orthorhombic PbHfGe₂O₈ (Cmm2) | PBEsol (remark: without LO-TO splitting) | maximum zone-center phonon frequency (no LO-TO splitting): 776 cm-1
tetragonal NiCaGeSi₂ (I4mm) | LDA | average DOS within approximately ±0.2 eV of the Fermi level: 0.274 states/eV per atom
rhombohedral BSe (R3̄m) | r2SCAN+D3(BJ) | lattice parameter along the a axis: 3.251 Å | lattice parameter c: 21.20 Å | calculated density: 4.610 g/cm³ | average nearest-neighbor distance: 1.885 Å | shortest center-to-vertex distance in the B coordination polyhedron: 1.680 Å | largest B–ligand distance in the first coordination shell: 1.680 Å
monoclinic RhZr₂Ge (P2₁/m) | HSE06 | average DOS within approximately ±0.2 eV of the Fermi level: 0.579 states/eV per atom
monoclinic HfO₂ (C2/m), keeping the TiO₂ lattice | HSE06 | calculated min. direct gap: 6.577 eV; vs experimental value: unstrained HfO2 (phase not stated): smallest direct gap = 5.9 eV
orthorhombic PdRb₂F₂I₂ (Pmm2) | HLE16 | calculated band gap: 0.80 eV
monoclinic Pt₂Ta₂HfS₁₀ (C2/m) | r2SCAN+D3(BJ) | volume: 20.1 A^3/atom
rhombohedral As₂SSe₂ (R3̄m) | DD-RSH-CAM | calculated band gap: 0.74 eV; vs experimental value: As2SSe2 (amorphous): optical gap = 1.62 eV (298 K, glass; edge at 15% transmission, 0.178 cm thick (absorption about 8 cm-1), optical transmission)
tetragonal ZnLa₂Ca (P4mm) | PET-MAD-S 1.6 (machine-learned potential) | min. optical phonon freq. at Γ (imag. as negative): 57.43 cm-1
tetragonal Si₅GeSn₄ (I4̄m2) | SCAN | harmonic mean of the directional hole effective masses: 0.111 mₑ
Mg2AuN (R3m) | r2SCAN | E_f: -0.71 eV per atom
Na2TiTeO6 (Fm-3m) | PBEsol | calculated min. direct gap: 1.750 eV